We ran transition-state theory on r2SCAN+rVV10 on the reaction [C4H9O3P]H* + MoOCl4 → [C4H9O3P]MoOCl3* + HCl at a full inhibitor layer of butylphosphonic acid (bound by BuPO3H2 + OH* → PC4H10O3* + H2O; 3.4 per nm²) on amorphous SiO2 with 4.1 OH per nm² (1.45 nm² cell, gas at 10 Pa) (remark: not checked against measurements; an unconfirmed saddle; one patch of a glass that a learned potential made; the slab has a lower form; with estimated vibrations) and found that its Arrhenius activation energy of the reaction from the adsorbed state (400 °C) is 0.90 eV, its log10 of the prefactor of the reaction from the adsorbed state in s⁻¹ (400 °C) is 12.6, its log10 of the rate constant of the reaction from the adsorbed state in s⁻¹ (400 °C) is 5.8 and its log10 of the reaction probability per collision (400 °C) is -6.1. When the reaction Ru(C6H6)(chd) → C12H13Ru* + H* (by C-H scission; Ru(C6H6)(chd) = (benzene)(1,3-cyclohexadiene)ruthenium) on bare W(110) (1.13 nm² cell, gas at 10 Pa) is calculated with transition-state theory on optB88-vdW//r2SCAN+rVV10 (remark: r2SCAN+rVV10 missed its lab check on sticking probabilities; crowded by its periodic images; the adsorbed molecule has a nearly broken bond), the Arrhenius activation energy of the reaction from the adsorbed state (250 °C) is 1.14 eV and the log10 of the rate constant of the reaction from the adsorbed state in s⁻¹ (250 °C) is 2.0. When the reaction N-H* + HfCl4 → N-HfCl3* + HCl at a full inhibitor layer of 2,2,6,6-tetramethyl-3,5-heptanedione (enol) (bound by Hthd + NH2* → C11H19O2* + NH3; 1.7 per nm²) on a-Si$_3$N$_4$ with an areal density of 4.3 per nm² for NH$_2$ and 4.3 per nm² for NH (1.16 nm² surface unit cell, gas-phase pressure of 10 Pa) is calculated with transition-state theory on HSE06-D3(BJ)//r2SCAN+rVV10 (remark: not checked against measurements; a higher saddle may lie on the way; its edge-sharing tetrahedra may be unusually reactive; one patch of a glass that a learned potential made; the slab has a lower form; with estimated vibrations), the Arrhenius activation energy of the reaction from the adsorbed state (250 °C) is 2.47 eV, the log10 of the rate constant of the reaction from the adsorbed state in s⁻¹ (250 °C) is -13.0 and the log10 of the reaction probability per collision (250 °C) is -25.8. We ran transition-state theory on rev-vdW-DF2//r2SCAN+rVV10 on the reaction Hf(OtBu)4 → C16H35HfO4* + H* (by C-H scission; Hf(OtBu)4 = tetrakis(tert-butoxo)hafnium) at a full inhibitor layer of acetic acid (bound by AcOH → C2H3O2* + ½ H2; 7.6 per nm²) on clean (0001) surface of ruthenium (1.57 nm² surface unit cell, gas-phase pressure of 10 Pa) (remark: not checked against measurements; from a constrained structure, not a true saddle; the inhibitors move aside, over an unknown barrier; with estimated vibrations) and found that its Arrhenius activation energy of the reaction from the adsorbed state (250 °C) is 4.71 eV, its log10 of the rate constant of the reaction from the adsorbed state in s⁻¹ (250 °C) is -34.1 and its log10 of the reaction probability per collision (250 °C) is -49.9. We ran transition-state theory on optB88-vdW//r2SCAN+rVV10 on the reaction [C4H12NSi]H* + HfCl4 → [C4H12NSi]HfCl3* + HCl at a full inhibitor layer of bis(dimethylamino)dimethylsilane (bound by SiMe2(NMe2)2 + 2 H* → SiC4H13N* + C2H7N; 2.0 per nm²) on W native oxide, modeled as a-WO$_3$ with 4.1 OH/nm² (1.46 nm² surface unit cell, gas-phase pressure of 10 Pa) (remark: not checked against measurements; from a constrained structure, not a true saddle; one patch of a glass that a learned potential made; other bonds change too; the products lie above the transition state; the reference layer relaxed to a lower form; with estimated vibrations) and found that its Arrhenius activation energy of the reaction from the adsorbed state (250 °C) is 1.05 eV, its log10 of the rate constant of the reaction from the adsorbed state in s⁻¹ (250 °C) is 3.0 and its log10 of the reaction probability per collision (250 °C) is -4.5. We ran transition-state theory on optB88-vdW//r2SCAN+rVV10 on the reaction [C6H6N]* + HfCl4 → Cl* + [C6H6N]HfCl3 at a full inhibitor layer of aniline (bound by aniline + OH* → C6H6N* + H2O; 4.5 per nm²) on amorphous Al2O3 with 7.2 OH per nm² (1.11 nm² cell, gas at 10 Pa) (remark: not checked against measurements; from a constrained structure, not a true saddle; one patch of a glass that a learned potential made; the constraint may raise the top; the slab has a lower form; the true top may be higher; with estimated vibrations) and found that its Arrhenius activation energy of the reaction from the adsorbed state (250 °C) is 2.31 eV, its log10 of the rate constant of the reaction from the adsorbed state in s⁻¹ (250 °C) is -9.7 and its log10 of the reaction probability per collision (250 °C) is -22.9. When the reaction O-H* + MoCl5 → O-MoCl4* + HCl at a full inhibitor layer of aniline (bound by aniline + OH* → C6H6N* + H2O; 2.3 per nm²), less one molecule per cell, on hydroxylated ZrO$_2$($\bar{1}$11) in the monoclinic phase, with 4.5 bridging OH/nm² (1.33 nm² surface unit cell, gas-phase pressure of 10 Pa) is calculated with transition-state theory on rev-vdW-DF2//r2SCAN+rVV10 (remark: not checked against measurements; its electronic state is in doubt; with estimated vibrations), the Arrhenius activation energy of the reaction from the adsorbed state (400 °C) is 0.67 eV, the log10 of the rate constant of the reaction from the adsorbed state in s⁻¹ (400 °C) is 8.6, the log10 of the reverse rate constant in s⁻¹ (400 °C) is 4.9 and the log10 of the reaction probability per collision (400 °C) is 0.0. When the reaction C5H13O2Si* + H2 → C5H14O2Si + H* at a full inhibitor layer of trimethoxy(propyl)silane (bound by Si(nPr)(OMe)3 + H* → SiC5H13O2* + CH4O; 1.6 per nm²) on amorphous Ta2O5 with 4.7 OH per nm² (1.27 nm² cell, gas at 10 Pa) is calculated with transition-state theory on optB88-vdW//r2SCAN+rVV10 (remark: r2SCAN+rVV10 missed its lab check on layers' densities and losses; one patch of a glass that a learned potential made; the slab has a lower form), the Arrhenius activation energy of the reaction from the adsorbed state (250 °C) is 2.41 eV, the log10 of the rate constant of the reaction from the adsorbed state in s⁻¹ (250 °C) is -12.0, the log10 of the reverse rate constant in s⁻¹ (250 °C) is 2.7, the Arrhenius activation energy of desorption of the gaseous product (250 °C) is 1.31 eV, the log10 of the rate constant of desorption of the gaseous product in s⁻¹ (250 °C) is 6.6 and the log10 of the reaction probability per collision (250 °C) is -25.6. We ran transition-state theory on rev-vdW-DF2//r2SCAN+rVV10 on the reaction [C2H3O2]* + Ru(C6H6)(chd) → [C2H3O2]Ru(C6H6)* + chd (Ru(C6H6)(chd) = (benzene)(1,3-cyclohexadiene)ruthenium) at a full inhibitor layer of acetic acid (bound by AcOH → C2H3O2* + ½ H2; 5.6 per nm²) on bare TiN(100) slab (1.78 nm² surface unit cell, gas-phase pressure of 10 Pa) (remark: not checked against measurements; a higher saddle may lie on the way; from a constrained structure, not a true saddle; the constraint may raise the top; with estimated vibrations) and found that its Arrhenius activation energy of the reaction from the adsorbed state (250 °C) is 4.51 eV, its log10 of the rate constant of the reaction from the adsorbed state in s⁻¹ (250 °C) is -30.5 and its log10 of the reaction probability per collision (250 °C) is -45.3. We ran transition-state theory on rev-vdW-DF2//r2SCAN+rVV10 on the reaction SiH3(NiPr2) → SiH2(NiPr2)* + H* (SiH3(NiPr2) = (diisopropylamino)silane) at a full inhibitor layer of butanethiol (bound by BuSH → C4H9S* + ½ H2; 6.1 per nm²) on clean (111) surface of copper (1.48 nm² surface unit cell, gas-phase pressure of 10 Pa) (remark: not checked against measurements; a surface atom is drawn up, over an unknown barrier; from a constrained structure, not a true saddle; with estimated vibrations) and found that its Arrhenius activation energy of the reaction from the adsorbed state (250 °C) is 3.35 eV, its log10 of the rate constant of the reaction from the adsorbed state in s⁻¹ (250 °C) is -19.9 and its log10 of the reaction probability per collision (250 °C) is -35.3. When the reaction O-H* + MoO2Cl2 → O-MoO2Cl* + HCl on hydroxylated m-HfO$_2$($\bar{1}$11) (2.3 terminal OH/nm², 2.3 bridging OH/nm²) (1.31 nm² surface unit cell, gas-phase pressure of 10 Pa) is calculated with transition-state theory on HSE06-D3(BJ)//r2SCAN+rVV10 (remark: r2SCAN+rVV10 missed its lab check on sticking probabilities; a lower path may exist; with estimated vibrations), the Arrhenius activation energy of the reaction from the adsorbed state (250 °C) is 0.52 eV, the log10 of the rate constant of the reaction from the adsorbed state in s⁻¹ (250 °C) is 9.2, the log10 of the reverse rate constant in s⁻¹ (250 °C) is 8.8 and the log10 of the reaction probability per collision (250 °C) is 0.0. When the reaction [C4H9S]* + TaCl5 → Cl* + [C4H9S]TaCl4 at a full inhibitor layer of butanethiol (bound by BuSH → C4H9S* + ½ H2; 5.9 per nm²) on clean (110) surface of molybdenum (1.54 nm² surface unit cell, gas-phase pressure of 10 Pa) is calculated with transition-state theory on rev-vdW-DF2//r2SCAN+rVV10 (remark: not checked against measurements; an inhibitor lifts off the surface, over an unknown barrier; from a constrained structure, not a true saddle; includes a rearrangement of the surface; the top may be a constrained point on the way into the layer; with estimated vibrations), the Arrhenius activation energy of the reaction from the adsorbed state (400 °C) is 2.14 eV, the log10 of the rate constant of the reaction from the adsorbed state in s⁻¹ (400 °C) is -3.4, the log10 of the reverse rate constant in s⁻¹ (400 °C) is 10.9 and the log10 of the reaction probability per collision (400 °C) is -16.4. We ran transition-state theory on r2SCAN+rVV10 on the reaction aniline → NHPh* + H* (by N-H scission, opening one of the surface's Si-Si bonds) on H/Si(100)-(2×1) at one H per dimer atom (1.18 nm² surface unit cell, gas-phase pressure of 10 Pa) (remark: this method missed its lab check on sticking probabilities; the saddle covers only part of the step) and found that its Arrhenius activation energy of the reaction from the adsorbed state (250 °C) is 1.08 eV, its log10 of the prefactor of the reaction from the adsorbed state in s⁻¹ (250 °C) is 11.2, its log10 of the rate constant of the reaction from the adsorbed state in s⁻¹ (250 °C) is 0.8, its log10 of the reverse rate constant in s⁻¹ (250 °C) is -0.9 and its log10 of the forward rate per site in s⁻¹, ignoring the reverse reaction (250 °C) is -8.4. We ran transition-state theory on r2SCAN+rVV10 on the reaction Hf(NMe2)4 → C8H23HfN4* + H* (by C-H scission; Hf(NMe2)4 = tetrakis(dimethylamido)hafnium) at a full inhibitor layer of (dimethylamino)trimethylsilane (bound by SiMe3(NMe2) → SiC5H14N* + ½ H2; 2.0 per nm²) on bare Co(0001) (1.47 nm² cell, gas at 10 Pa) (remark: not checked against measurements; an unconfirmed saddle; the inhibitors move aside, over an unknown barrier; with estimated vibrations) and found that its Arrhenius activation energy of the reaction from the adsorbed state (250 °C) is 1.00 eV, its log10 of the prefactor of the reaction from the adsorbed state in s⁻¹ (250 °C) is 9.9, its log10 of the rate constant of the reaction from the adsorbed state in s⁻¹ (250 °C) is 0.3, its log10 of the reverse rate constant in s⁻¹ (250 °C) is 8.5 and its log10 of the reaction probability per collision (250 °C) is -11.4. When the reaction SiH4 → SiH3* + H* on pristine Ge(100) with tilted dimers in a p(2×2) arrangement (1.28 nm² surface unit cell, gas-phase pressure of 10 Pa) is calculated with transition-state theory on rev-vdW-DF2//r2SCAN+rVV10 (remark: this method missed its lab check on sticking probabilities; a lower path may exist), the Arrhenius activation energy of the reaction from the adsorbed state (250 °C) is 0.62 eV, the log10 of the rate constant of the reaction from the adsorbed state in s⁻¹ (250 °C) is 6.2, the log10 of the reverse rate constant in s⁻¹ (250 °C) is -2.1 and the log10 of the forward rate per site in s⁻¹, ignoring the reverse reaction (250 °C) is -1.7. When the reaction Ru(tmm)(CO)3 → Ru(tmm)(CO)2* + CO (Ru(tmm)(CO)3 = tricarbonyl(trimethylenemethane)ruthenium) at a full inhibitor layer of (dimethylamino)trimethylsilane (bound by SiMe3(NMe2) + H* → SiC3H9* + C2H7N; 2.5 per nm²), less one molecule per cell, on amorphous Si$_2$N$_2$O surface model with NH$_2$, OH and NH groups at respective areal densities of 1.7, 3.4 and 3.4 nm⁻² (1.18 nm² surface unit cell, gas-phase pressure of 10 Pa) is calculated with transition-state theory on optB88-vdW//r2SCAN+rVV10 (remark: not checked against measurements; its edge-sharing tetrahedra may be unusually reactive; one patch of a glass that a learned potential made; the slab has a lower form; with estimated vibrations), the Arrhenius activation energy of the reaction from the adsorbed state (250 °C) is 1.78 eV, the log10 of the rate constant of the reaction from the adsorbed state in s⁻¹ (250 °C) is -3.4, the log10 of the reverse rate constant in s⁻¹ (250 °C) is 7.9, the Arrhenius activation energy of desorption of the gaseous product (250 °C) is 0.32 eV, the log10 of the rate constant of desorption of the gaseous product in s⁻¹ (250 °C) is 10.3 and the log10 of the reaction probability per collision (250 °C) is -14.5.